With optB88-vdW, we obtain for LuAgSSe [R-3m] (+1.5% biaxial strain in the (11-20) plane) a calculated smallest direct gap of 1.351 eV.
With HSE06 hybrid DFT, we obtain for Ga₂AlBP₄ [P3m1, No. 156] (+1.5% biaxial strain in the (10-10) plane) a calculated smallest direct gap of 1.322 eV, an energy relative to the unstrained cell of 5.673 meV/atom and a mean in-plane stress, positive in tension of 3.262 GPa.
With HSE06 hybrid DFT, we obtain for AgHg2GaSe2S2 [Cm] (on the lattice of AgHg2InSe2S2) a calculated smallest direct gap of 0.583 eV.
Calculations on wurtzite-derived ZnSiN₂ with HSE06 hybrid DFT yield a calculated smallest direct gap of 5.168 eV.
Calculations on PbSnSSe [R3m, No. 160] (at 0.5 GPa) with HSE06 hybrid DFT yield a calculated smallest direct gap of 0.313 eV.
Calculations on tetragonal AgInS₂ (-1% uniaxial strain along [100]) with HISS yield a calculated smallest direct gap of 2.091 eV, an energy relative to the unstrained cell of 0.220 meV/atom and a uniaxial stress, positive in tension of -0.288 GPa. In the lab, unstrained AgInS2 (chalcopyrite, I-42d) shows a band gap of 1.9 eV (298 K, low-temperature form).
Calculations on BeGaAlSe4 [I-4] (+1.6% biaxial strain in the (001) plane) with r2SCAN+D3(BJ) yield a calculated smallest direct gap of 2.275 eV.
Calculations on BaBO3 [P1] (at 1.5 GPa) with HISS yield a calculated smallest direct gap of 6.604 eV.
Calculations on 1T-PtS₂ (+3% biaxial strain in the (10-10) plane) with SCAN+rVV10 yield a calculated smallest direct gap of 1.212 eV.
With optB88-vdW, we obtain for KLiTe [P4/nmm, No. 129] a calculated smallest direct gap of 2.599 eV.
Calculations on TiSi₄C₅ [I4̄, No. 82] (+3.6% biaxial strain in the (001) plane, other dimensions held) with MS0 yield a calculated smallest direct gap of 2.470 eV.
With r2SCAN+D3(BJ)-ATM, we obtain for zinc-blende BeS [F4̄3m, No. 216] (+2% biaxial strain in the (110) plane) a calculated smallest direct gap of 5.920 eV.